DFT results

mBEEF gives CdGe₄Mg (space group P2/m, monoclinic) a density of states within about 0.4 eV of the Fermi level of 0.246 states/eV per atom.